gaseous GaMe(NH2)2⁻, doublet, anion of: diamido(methyl)gallium by ωB97X-D3(BJ) (remark: the ion is at best metastable) => vibrational zero-point energy 2.305 eV
uncovered (0001) face of cobalt, surface Co atom (bonded to 9 Co, and to C of the adsorbate; level with the adsorbate-free surface's top heavy atom; one of 3 alike) beside reacted SiMe3Cl (split into C2H6Si (on Co), CH3 (on Co) and Cl (on Co)), coverage 1.19 × 10¹⁴ cm⁻² by r2SCAN on r2SCAN+rVV10 geometries (remark: other products may be lower) => ground-state QTAIM charge of Co 0.12 e, Co Bader charge (core-hole state, incl. hole charge) -0.01 e, ground-state spin moment localized on Co 1.81 μ_B, spin moment on the cobalt atom in the core-hole final state 0.49 μ_B
the product complex of the gas-phase reaction Al(CH3)3 + Si(OH)(OSiH3)3 → Al(CH3)2(OH) + Si(CH3)(OSiH3)3, singlet; second reactant: a molecular model of a lone silanol; surface modeled: silica by ωB97X-D3(BJ) => r_Si–C (bond formed during the reaction) 1.84 Å, Mayer bond order (MBO) of the Si–C bond created during the reaction 1.23
zinc-blende BP (space group F-43m), S on P's site, charge +1, no free-carrier scattering by r2SCAN + T-matrix and Boltzmann transport (remark: this method missed its lab check on dopants that give free carriers) => phononic thermal conductivity at room temperature with 1 × 10¹⁷ defects per cubic centimeter 473 W/mK, lattice thermal conductivity at room temperature for a defect concentration of 1 × 10¹⁸ cm⁻³ 473 W/mK, lattice thermal conductivity (LTC) with 1 × 10^19 defects/cm^3 at room temperature 470 W/mK, lattice contribution to the thermal conductivity at room temperature with 1 × 10²⁰ defects per cm³ 449 W/mK, κ_ph (T = 300 K, n_def = 1 × 10²¹ cm⁻³) 335 W/mK
I-adsorbed Al(110) (θ = 4.4 I/nm², initially adsorbate-free surface), removal of one surface atom as AlI3(g), 0.90 nm² supercell by rev-vdW-DF2//r2SCAN+rVV10 (remark: not checked against measurements; an upper bound) => E_rem, lowest value among the sites found, any ligands sourced from the surface 2.25 eV
clean, distorted cubic TaN(100) surface, Si atom (in H2ISi; bonded to 2 H and I, and to Ta of the surface) of reacted SiH2I2 (split into H2ISi (on Ta) and I (on Ta)), coverage 0.65 × 10¹⁴ cm⁻² by PBEsol ΔSCF on r2SCAN+rVV10 geometries (remark: not checked against measurements; the thin slab distorts; the surface is metastable, as it has a lower form; the slab is probably too thin, so it may be 0.4 eV off; other products may be lower) => ΔBE(Si 2p3/2) vs. Si bonded to 2 H and 2 I in SiH₂I₂(g) after adding Φ of the adsorbate-free surface -4.33 eV
a C vacancy near the interface of SiO2 on 4H-SiC(11-20), 0.8 Å into the 4H-SiC from interface 2, at a site bonded to 1 O + 3 Si by r²SCAN (remark: one site in one model; a metastable level in HSE06; a charge may be bound only by the small cell; an unsure charge correction; the same calculation in HSE06 missed its lab check) => E(-2/-3) − E_V in terms of the 4H-SiC valence band edge 0.24 eV
dissociative (e,2e) reaction of gas-phase BrCl leading to Cl⁺ and atomic Br by ωB97M-V//ωB97X-D3(BJ) (remark: not checked against measurements) => 0 K thermochemical threshold energy 15.14 eV
neutral Sr atom interacting with a neutral La atom in vacuum, lowest-energy state found, with respect to the isolated atoms by scalar-relativistic Hartree-Fock (remark: not checked against measurements) => V(r = 0.35 Å) 8280.5 eV, V(r = 0.4 Å) 5668.3 eV, V(r = 0.45 Å) 4059.7 eV, V(r = 0.5 Å) 3014.5 eV, V(r = 0.6 Å) 1745.5 eV, V(r = 0.7 Å) 1027.8 eV
SiFCH₃(a) → CH₃(a) + SiF(a) at the Si-terminated Mo₃Si(110) surface by RPBE//rev-vdW-DF2 (remark: not checked against measurements) => ΔE_rxn (species adsorbed separately) 0.17 eV
gallium monoarsenide, (Va_Ga–N_As) defect complex, charge -2, spin 1/2, about C1 symmetry, nucleus: As with 3 Ga at 2.44 to 2.47 Å, with the most spin by DD-PBE0 on HSE06 geometries (remark: the isotropic part lacks core polarization) => A_iso(⁷⁵As) 347 MHz, axial hyperfine interaction parameter b for ⁷⁵As (where A∥ = a + 2b) 88.3 MHz
an isolated pair of neutral Mg and Br atoms, lowest electronic state found, classical scattering by the repulsive part of the potential, by centre-of-mass energy by scalar-relativistic ωB97M-V (remark: not checked against measurements; the basis may hold a barely bound electron too tightly) => diffusion cross-section Q⁽¹⁾ at E = 300 eV 1.88 Å², diffusion cross-section Q⁽¹⁾ at E = 1000 eV 0.932 Å², diffusion cross-section Q⁽¹⁾ at E = 3000 eV 0.423 Å²
Lu-doped polar orthorhombic Hf₀.₅Zr₀.₅O₂ (Pca2₁) with Lu on 6.25% of cation sites and charge-compensating vacancies on 1.56% of O sites, (111)-oriented film, ε = -2% (biaxial), one Hf₁₅Zr₁₅Lu₂O₆₃ special quasirandom structure, monodomain, x1 along the long cell axis, x3 along P referenced to fluorite by GGA-PBEsol (remark: not checked against measurements) => C11 401 GPa, C22 389 GPa, C33 381 GPa, C23 138 GPa, C13 140 GPa, C12 176 GPa
fluorite-type cobalt disilicide (space group No. 225), Pd_Co center by GGA-PBEsol (remark: not checked against measurements) => formation energy change ΔE_form for a -1.5% hydrostatic change in cell volume 151 meV, formation energy change ΔE_form for a +1.5% hydrostatic change in cell volume -145 meV, strain-induced change in formation energy, (001) biaxial strain of -2% 132 meV, strain-induced change in formation energy, (001) biaxial strain of +2% -177 meV, strain-induced shift in formation energy, uniaxial stress along [100], ε = -1% 21 meV, strain-induced shift in formation energy, uniaxial stress along [100], ε = +1% -26 meV
carbon (space group No. 227), Coᵢ center, defects of charge -1 at 1×10²⁰ cm⁻³, 300 K, single-mode relaxation time approximation, no scattering by free electrons or holes by HSE06 (partly with r2SCAN force constants) + T-matrix and Boltzmann transport (remark: the same calculation in r2SCAN missed its lab check on dopants that give free carriers; from a small supercell, whose images affect the defect strongly) => frequency below which phonons carry 50% of the heat 3.8 THz, phonon mean-free-path threshold below which 50% of heat conduction occurs 1100 nm
perovskite CaTiO3 with 1 Mg for Ca in 8 formula units, stress-free, space group Pm, pseudocubic axes a ≤ b ≤ c by GGA-PBEsol (remark: not checked against measurements; the cell is polar, so this may be a frozen ferroelectric's response; includes local shifts around the defects) => ionic polarization P_ion (nominal charges) 13.5 μC/cm²
glassy AlOF, ligand transfer F* + TiCl4 → Cl* + TiFCl3, which hands Cl to a top Al atom (originally bonded to 4 F and 2 O), 1.39 nm² supercell by transition-state theory on rev-vdW-DF2//r2SCAN+rVV10 (remark: r2SCAN+rVV10 missed its lab check on barriers; a higher saddle may lie on the way; a lower path may exist; one site of one small amorphous model; the barrier may be largely the molecule's release from another site; the products lie above the transition state; the starting site has a lower form) => log10 of the pseudo-first-order rate constant in s⁻¹ per free site, from the gas at 1 Torr and 250 °C -5.2, log10 of the pseudo-first-order rate constant in s⁻¹ per free site, from the gas at 1 Torr and 350 °C -4.4, log10 k (k in s⁻¹) at 150 °C, starting from the adsorbed state -7.8, log10 k (k in s⁻¹) at 250 °C, starting from the adsorbed state -4.1, log10 k (k in s⁻¹) at 350 °C, starting from the adsorbed state -1.5
reaction CH₃I(g) + e⁻ → CH₃⁺(g) + I(g) + 2e⁻ by ωB97M-V//ωB97X-D3(BJ) => 0 K thermochemical threshold energy 12.05 eV
gaseous Te(NH2)2, name: diamidotellurium by binary-encounter-Bethe (BEB) theory on Hartree-Fock orbitals with an ωB97M-V threshold (remark: not checked against measurements) => total electron ionization cross section at 10 eV 0.551 Å², total electron ionization cross section at 12 eV 1.29 Å², total electron ionization cross section at 15 eV 2.72 Å², total electron ionization cross section at 20 eV 4.84 Å², total electron ionization cross section at 30 eV 7.71 Å², total electron ionization cross section at 50 eV 9.80 Å²
nitrogen in place of oxygen plus added hydrogen close to where amorphous Al₂O₃ meets the (001) surface of bixbyite-phase In₂O₃, 2.5 Å past interface 1 into the bixbyite In₂O₃ by HISS (remark: one site in one model; a metastable level in HSE06; the passivant doesn't stay bonded at the defect; the same calculation in HSE06 missed its lab check) => charge-transition level (+4/+3) above the valence band edge of bixbyite In₂O₃ 1.81 eV, charge-transition level (+3/+2) above the valence band edge of bixbyite In₂O₃ 2.13 eV
Sc-doped layered hexagonal AlN (12.5% of cation sites, layers held flat), stress-free, Al₄₂Sc₆N₄₈ SQS supercell, one configuration by r2SCAN+rVV10 => effective coordination number of aluminum 4.7, average bond length of Al 1.958 Å, effective coordination number of scandium 4.9, average bond length of Sc 2.089 Å, effective coordination number of nitrogen 4.7, average bond length of N 1.970 Å
C₆H₆* → c-[CCHCHCHCHCH]* + H* step on the Ni(111) slab by r2SCAN+rVV10//rev-vdW-DF2 (remark: the same calculation in rev-vdW-DF2 missed its lab check) => E_TS − E_IS, with the adsorbed reactant as initial state 1.21 eV, apparent activation energy relative to the gas-phase reactant -0.67 eV
AlMe3 adsorbed on Si(111) with one H on each top Si atom, molecular adsorption, coverage 0.87 nm⁻² by ωB97M-V//r2SCAN+rVV10 (remark: not checked against measurements) => adsorption energy with respect to half a free trimethylaluminum dimer 0.04 eV
clean (0001) facet of Ru, reaction MoCl5 → MoCl4* + Cl* at a full inhibitor layer of (dimethylamino)trimethylsilane (bound by SiMe3(NMe2) → SiC5H14N* + ½ H2; 1.9 per nm²), surface cell area 1.57 nm² by rev-vdW-DF2//r2SCAN+rVV10 (remark: not checked against measurements; the inhibitors move aside, over an unknown barrier) => E_TS relative to the separated reactants -4.39 eV, activation barrier relative to the adsorbed state 0.11 eV, shift of the transition-state energy by the inhibitor, inhibited less uninhibited surface, each at its best site 0.69 eV, E(adsorbed products) − E(separated reactants) -4.74 eV